Simulation summary

The neutral point defect V_{Sc} (site 1 of 3) in B-type scandium(III) oxide (30-atom cell) was studied in DFT-PBE, where its mean outward relaxation of the nearest neighbours around the defect equals 0.161 Å and its largest host-atom relaxation distance equals 0.297 Å.

Within DFT-PBE, SnSiO₄ (No. 113) is found to have a calculated VBM–CBM gap of 1.8 eV.

The (100) surface plane of Fe₅Ni₂ (No. 12) (8.2 Å film) was studied in DFT-PBEsol, where its net spin moment equals 2.0 Bohr magnetons per atom.

Within PET-MAD-S 1.6 (machine-learned potential), TiMoWSnS₈ (No. 2) is found to have an atomic volume of 21 Å3/atom.